First-principles data

At the r2SCAN level, an In atom (neighbours O at 2.02, 2.04, 2.16 and 2.38 Å; H at 1.78 Å; nearest metal Zn at 3.11 Å; 1.78 Å from the defect) at an O vacancy holding two H (charge 0; as two H on metals; the missing O was bonded to 3 In; nearest metals In at 2.1 Å, In at 2.2 Å, In at 2.2 Å, In at 3.0 Å and In at 3.4 Å) in amorphous In-Ga-Zn-O (In:Ga:Zn = 4:1:1) (remark: such values missed their lab check, which had only other elements; a learned potential made the glass) shows a QCC C_Q for In-115 of -268 MHz and an EFG asymmetry parameter η of 0.81.
According to LAK on r²SCAN geometries, an In atom (bonded to 5 O; 3.77 Å from the defect) at interstitial H (charge +1; as a hydroxyl; nearest metals In at 2.7 Å, In at 2.8 Å, Zn at 2.9 Å, Zn at 2.9 Å and Ga at 3.1 Å) in amorphous In-Ga-Zn oxide (In:Ga:Zn = 1:1:2) (remark: such values missed their lab check, which had only other elements; a learned potential made the glass) has a QCC C_Q for In-115 of 140 MHz.
According to HSE06 on r²SCAN geometries, an In atom (bonded to 6 O; 3.53 Å from the defect) at an O vacancy holding two H (charge 0; as two H on metals; the missing O was bonded to 1 In and 2 Ga; nearest metals Ga at 2.1 Å, In at 2.1 Å, Ga at 2.4 Å, Ga at 3.2 Å and In at 3.7 Å) in amorphous In-Ga-Zn-O (In:Ga:Zn = 3:2:1) (remark: such values missed their lab check, which had only other elements; a learned potential made the glass; the sign means little, as η is near 1) has a QCC C_Q for In-115 of -128 MHz.
At the HSE06 on r²SCAN geometries level, an In atom (bonded to 5 O; to 6 O without the defect; 2.86 Å from the defect) at an O vacancy (charge +2; the missing O was bonded to 3 In and 1 Zn; nearest metals Zn at 1.3 Å, In at 2.3 Å, In at 2.4 Å, In at 2.9 Å and Zn at 3.2 Å) in amorphous indium-zinc oxide (5:1 In:Zn) (remark: such values missed their lab check, which had only other elements; a learned potential made the glass; includes a lasting rearrangement of the glass) shows a QCC C_Q for In-115 of 210 MHz.
According to HSE06 on r²SCAN geometries, an In atom (bonded to 5 O; to 6 O without the defect; 2.56 Å from the defect) at an O vacancy holding two H (charge 0; as two H on metals; the missing O was bonded to 4 In; nearest metals In at 2.1 Å, In at 2.2 Å, In at 2.4 Å, In at 2.6 Å and In at 3.8 Å) in amorphous In-Ga-Zn oxide (In:Ga:Zn = 3:1:1) (remark: such values missed their lab check, which had only other elements; a learned potential made the glass; the structure isn't a minimum in HSE06) has a QCC C_Q for In-115 of -205 MHz.
According to LAK on r²SCAN geometries, an In atom (bonded to 6 O at 2.08 to 2.50 Å) in amorphous In-Ga-Zn-O (In:Ga:Zn = 2:1:3) (defect-free quenched configuration #6) (remark: such values missed their lab check, which had only other elements; a learned potential made the glass) has a QCC C_Q for In-115 of 161 MHz.
At the r²SCAN with semicore states level, an In atom (bonded to 6 O at 2.13 to 2.36 Å) in amorphous indium-gallium oxide (1:1 In:Ga) (defect-free quenched configuration #7) (remark: such values missed their lab check, which had only other elements; a learned potential made the glass) shows a QCC C_Q for In-115 of -211 MHz.
According to LAK on r²SCAN geometries, an In atom (bonded to 6 O; 2.58 Å from the defect) at an O vacancy holding two H (charge +2; as one H on metal and a hydroxyl; the missing O was bonded to 3 Ga; nearest metals Ga at 1.5 Å, Zn at 2.9 Å, Ga at 3.0 Å, Ga at 3.0 Å and Ga at 3.0 Å) in amorphous In-Ga-Zn oxide (In:Ga:Zn = 1:4:1) (remark: such values missed their lab check, which had only other elements; a learned potential made the glass; includes a lasting rearrangement of the glass; the sign means little, as η is near 1) has a QCC C_Q for In-115 of -162 MHz.
At the r2SCAN level, an In atom (bonded to 6 O; to 5 O without the defect; 3.16 Å from the defect) at an O vacancy holding one H (charge -1; as H on metal; the missing O was bonded to 2 In and 2 Zn; nearest metals In at 1.6 Å, In at 2.0 Å, Zn at 2.1 Å, Zn at 3.2 Å and Zn at 3.5 Å) in amorphous In-Ga-Zn oxide (In:Ga:Zn = 5:1:3) (remark: such values missed their lab check, which had only other elements; a learned potential made the glass; metals trap two of the electrons, and in HSE06 such forms are almost never as stable as charge +1; the sign means little, as η is near 1) shows a QCC C_Q for In-115 of -325 MHz and an EFG asymmetry parameter η of 0.98.
At the r²SCAN with semicore states level, an In atom (bonded to 6 O at 2.07 to 2.46 Å) in amorphous In-Zn oxide (In:Zn = 2:1) (defect-free, quenched sample 6) (remark: such values missed their lab check, which had only other elements; a learned potential made the glass) shows a QCC C_Q for In-115 of 247 MHz.
According to r2SCAN, an In atom (bonded to 5 O; to 6 O without the defect; 2.31 Å from the defect) at an O vacancy (charge 0; the missing O was bonded to 2 In and 1 Ga; nearest metals Ga at 1.5 Å, In at 1.6 Å, In at 2.3 Å, In at 3.2 Å and In at 3.5 Å) in amorphous In-Ga-Zn-O (In:Ga:Zn = 10:1:1) (remark: such values missed their lab check, which had only other elements; a learned potential made the glass) has a QCC C_Q for In-115 of 228 MHz and an EFG asymmetry parameter η of 0.74.
At the HSE06 on r²SCAN geometries level, an In atom (bonded to 6 O; 3.52 Å from the defect) at an O vacancy with one H 3.9 Å away (charge -1; as H on metal; the missing O was bonded to 1 In, 2 Ga and 1 Zn; the metals nearest to the vacant site are Ga at 1.8 Å, In at 2.0 Å, In at 2.2 Å, Zn at 2.5 Å and In at 3.2 Å) in amorphous In-Ga-Zn-O (In:Ga:Zn = 1:2:1) (remark: such values missed their lab check, which had only other elements; a learned potential made the glass; the structure isn't a minimum in HSE06; metals trap two of the electrons, and in HSE06 such forms are almost never as stable as charge +1) shows a QCC C_Q for In-115 of -436 MHz.
At the HSE06 on r²SCAN geometries level, an In atom (with a share of the trapped electrons; neighbours O at 2.13, 2.19, 2.20, 2.27 and 2.37 Å; nearest metal In at 2.87 Å; 1.84 Å from the defect) at an O vacancy with one H 2.6 Å away (charge -1; as H on metal; the missing O was bonded to 3 In; the metals nearest to the vacant site are In at 1.7 Å, In at 1.8 Å, In at 2.3 Å, In at 3.1 Å and Ga at 3.4 Å) in amorphous In-Ga-Zn-O (In:Ga:Zn = 2:1:1) (remark: such values missed their lab check, which had only other elements; a learned potential made the glass; it may ionize in a larger cell; metals trap two of the electrons, and in HSE06 such forms are almost never as stable as charge +1) shows a QCC C_Q for In-115 of -245 MHz and an EFG asymmetry parameter η of 0.71.
At the HSE06 on r²SCAN geometries level, an In atom (bonded to 5 O; 3.93 Å from the defect) at an O vacancy (charge +2; the missing O was bonded to 1 In and 2 Ga; nearest metals Ga at 2.1 Å, In at 2.1 Å, Ga at 2.2 Å, Ga at 2.6 Å and Ga at 3.4 Å) in amorphous In-Ga oxide (In:Ga = 1:2) (remark: such values missed their lab check, which had only other elements; a learned potential made the glass) shows a QCC C_Q for In-115 of -243 MHz.
At the HSE06 on r²SCAN geometries level, an In atom (bonded to 6 O; 3.92 Å from the defect) at interstitial H (charge -1; as a hydroxyl; nearest metals Ga at 2.3 Å, Ga at 2.4 Å, In at 2.8 Å, In at 3.0 Å and In at 3.1 Å) in amorphous In-Ga oxide (In:Ga = 3:1) (remark: such values missed their lab check, which had only other elements; a learned potential made the glass; it may ionize in a larger cell; metals trap two of the electrons, and in HSE06 such forms are almost never as stable as charge +1) shows a QCC C_Q for In-115 of -241 MHz.
At the HSE06 on r²SCAN geometries level, an In atom (bonded to 4 O; to 6 O without the defect; 2.64 Å from the defect) at an O vacancy with two H 4.1 and 4.2 Å away (charge 0; as two H on metals; the missing O was bonded to 4 In; the metals nearest to the vacant site are In at 2.3 Å, In at 2.6 Å, In at 2.6 Å, In at 2.8 Å and Zn at 3.0 Å) in amorphous indium-zinc oxide (1:2 In:Zn) (remark: such values missed their lab check, which had only other elements; a learned potential made the glass) shows a QCC C_Q for In-115 of 251 MHz.
According to LAK on r²SCAN geometries, an In atom (bonded to 5 O; 3.51 Å from the defect) at two interstitial H from a split H2 (charge 0; as one H on metal and a hydroxyl; the metals nearest to either H are In at 1.8 Å, Ga at 2.6 Å, In at 2.7 Å, In at 2.7 Å and In at 2.8 Å) in amorphous indium-gallium oxide (2:1 In:Ga) (remark: such values missed their lab check, which had only other elements; a learned potential made the glass) has a QCC C_Q for In-115 of 198 MHz.
According to r²SCAN with semicore states, an In atom (bonded to 6 O at 2.14 to 2.56 Å) in amorphous In-Ga-Zn-O (In:Ga:Zn = 2:3:1) (defect-free quenched configuration #5) (remark: such values missed their lab check, which had only other elements; a learned potential made the glass) has a QCC C_Q for In-115 of 295 MHz.
At the LAK on r²SCAN geometries level, an In atom (bonded to 6 O; 3.89 Å from the defect) at interstitial H (charge -1; as H on metal; nearest metals In at 2.1 Å, In at 2.2 Å, In at 2.4 Å, In at 2.5 Å and In at 3.2 Å) in In2O3 (amorphous) (remark: such values missed their lab check, which had only other elements; a learned potential made the glass; usually not the lowest form at this charge; includes a lasting rearrangement of the glass) shows a QCC C_Q for In-115 of -108 MHz.
At the HSE06 on r²SCAN geometries level, an In atom (with a share of the trapped electrons; neighbours O at 2.05, 2.18 and 2.18 Å; nearest metal In at 2.89 Å; 1.56 Å from the defect) at an O vacancy (charge 0; the missing O was bonded to 2 In and 2 Zn; nearest metals In at 1.6 Å, In at 1.9 Å, Zn at 2.3 Å, Zn at 2.7 Å and Zn at 2.9 Å) in amorphous In-Ga-Zn oxide (In:Ga:Zn = 5:1:6) (remark: such values missed their lab check, which had only other elements; a learned potential made the glass) shows a QCC C_Q for In-115 of -403 MHz and an EFG asymmetry parameter η of 0.63.
According to LAK on r²SCAN geometries, an In atom (neighbours O at 2.03, 2.07, 2.08 and 2.11 Å; nearest metal Ga at 3.32 Å; 2.54 Å from the defect) at interstitial H (charge +1; as a hydroxyl; nearest metals In at 2.5 Å, In at 2.5 Å, In at 2.7 Å, Zn at 3.0 Å and In at 3.3 Å) in amorphous In-Ga-Zn-O (In:Ga:Zn = 2:1:2) (remark: such values missed their lab check, which had only other elements; a learned potential made the glass) has a QCC C_Q for In-115 of 219 MHz and an EFG asymmetry parameter η of 0.37.
According to LAK on r²SCAN geometries, an In atom (bonded to 6 O; 3.71 Å from the defect) at an O vacancy (charge 0; the missing O was bonded to 3 Ga; nearest metals Ga at 1.4 Å, Ga at 1.6 Å, Ga at 2.8 Å, Ga at 3.2 Å and Ga at 3.4 Å) in amorphous indium-gallium oxide (1:5 In:Ga) (remark: such values missed their lab check, which had only other elements; a learned potential made the glass) has a QCC C_Q for In-115 of 108 MHz.
According to LAK on r²SCAN geometries, an In atom (bonded to 5 O at 2.10 to 2.18 Å) in amorphous In-Ga-Zn oxide (In:Ga:Zn = 1:3:6) (defect-free, quenched sample 5) (remark: such values missed their lab check, which had only other elements; a learned potential made the glass) has a QCC C_Q for In-115 of 327 MHz.
According to HSE06 on r²SCAN geometries, an In atom (neighbours O at 2.08, 2.15, 2.24 and 2.31 Å; H at 1.76 Å; nearest metal Zn at 2.95 Å; 1.76 Å from the defect) at interstitial H (charge -1; as H on metal; nearest metals In at 1.8 Å, Zn at 2.5 Å, Zn at 2.6 Å, Zn at 2.7 Å and Zn at 3.2 Å) in amorphous In-Zn oxide (In:Zn = 1:3) (remark: such values missed their lab check, which had only other elements; a learned potential made the glass; usually not the lowest form at this charge) has a QCC C_Q for In-115 of -318 MHz and an EFG asymmetry parameter η of 0.55.